Calculated properties

Q: What does r²SCAN ΔSCF on r²SCAN+rVV10 geometries give for a Cr atom (bonded to 6 C) of gaseous hexacarbonylchromium (Cr(CO)6) (single molecule in vacuum) (remark: its calibration, in a metal, may not carry over; less sure for a transition metal in a compound)?
A: The vacuum-referenced Cr 2p3/2 core-level binding energy calibrated against one experimental peak is 581.66 eV.

Task: estimate the PBEsol ΔSCF on r²SCAN+rVV10 geometries result for a Cr atom (in C5CrO5; bonded to 5 C and O) of reacted Cr(CO)6 (split into C5CrO5 (on Al and Ni) and CO (on Ni)) on clean NiAl(110) (adsorbate coverage of 1.08 per nm²) (remark: its lab check passed, but had no case like this; its calibration, in a metal, may not carry over; other products may be lower; less sure for a transition metal in a compound).
Answer: Cr 2p3/2 XPS peak position on a Fermi-referenced binding-energy scale calibrated with one measured line 574.18 eV